| Compound | System | Method | Remark | Result |
|---|---|---|---|---|
| step acac → CH₃C(O)CHC(CH₂)O + H with all species adsorbed on molybdenum (321) | acac: acetylacetonate | rev-vdW-DF2 | not checked against measurements | reaction energy with each species adsorbed separately -0.64 eV |
| amorphous SiO2 with 4.1 OH per nm² | reaction O-H* + AlMe2(OiPr) → O-AlMe(OiPr)* + CH4 (AlMe2(OiPr) = isopropoxodimethylaluminium) at a full inhibitor layer of acetic acid (bound by AcOH + OH* → C2H3O2* + H2O; 3.4 per nm²), 1.45 nm² cell | r2SCAN+rVV10 | not checked against measurements; one patch of a glass that a learned potential made; the separated products may be too high; the slab has a lower form | overall reaction energy, separated reactants to separated products -2.46 eV |
| reaction Ru(acac)* + O* → Ru(CH3C(O)CHC(CH2)O)* + OH* on Ru(10-15) | acac: acetylacetonate | rev-vdW-DF2 | this method puts whole depositions too far uphill | reaction energy with each species adsorbed separately -0.32 eV |
| acetylacetonate release Rh(C₂H₄)(acac)* → Rh(C₂H₄)* + acac* on rhodium (211) | acac: acetylacetonate | r2SCAN+rVV10//rev-vdW-DF2 | this method puts whole depositions too far uphill; the slab's lower magnetic state isn't used | reaction energy with each species adsorbed separately -0.29 eV |
| SiH₂Br₂_ads → SiHBr₂_ads + H_ads on silicon-terminated TiSi₂(111) with the C54 structure | - | r2SCAN+rVV10//rev-vdW-DF2 | not checked against measurements | reaction energy with each species adsorbed separately -0.52 eV |
| splitting of surface-bound Ta(NH₂)(HI) into surface-bound Ta(NH₂) and HI on the nitrogen-terminated (101̄1) face of the epsilon phase of TaN | - | optB88-vdW//rev-vdW-DF2 | this method puts whole depositions too far uphill | reaction energy with each species adsorbed separately -0.17 eV |